First-principles data

Calculations on litharge (PbO) (+2.25% biaxial strain in the (001) plane, other dimensions held) with rev-vdW-DF2 (remark: doubtful) yield a hole mass (harmonic mean over directions) of 2.869 m_e.
Calculations on rutile SnO2 (+1.5% uniaxial strain along [001]) with DFT-LDA yield a hole mass (harmonic mean over directions) of 1.366 m_e, an energy relative to the unstrained cell of 2.476 meV/atom and a uniaxial stress, positive in tension of 4.302 GPa.
With LDA+U, we obtain for CSiO4 in P2_1, #4 (remark: doubtful) a hole mass (harmonic mean over directions) of 2.165 m_e.
Calculations on ordered Sc0.5In0.5N in R-3m, #166 with DFT (PBEsol) yield a hole mass (harmonic mean over directions) of 0.410 m_e, a shear modulus (Hill average) of 110.7 GPa, a Young's modulus (Hill average) of 278.3 GPa, an elastic constant C11 of 380.0 GPa and an elastic constant C12 of 109.2 GPa.
Calculations on Ga2AlAs3 in P3m1, #156 with PBE+D3(BJ) yield a hole mass (harmonic mean over directions) of 0.123 m_e.
With DFT (PBE), we obtain for SnGe3HfSiN8 in Pm (remark: doubtful) a hole mass (harmonic mean over directions) of 1.625 m_e.
Calculations on Li2VNbO6 in Fm-3m with DFT (PBEsol) (remark: doubtful) yield a hole mass (harmonic mean over directions) of 1.589 m_e.
Calculations on Zr3PtS8 in R-3m (-3% biaxial strain in the (11-20) plane) with r2SCAN meta-GGA yield a hole mass (harmonic mean over directions) of 0.555 m_e.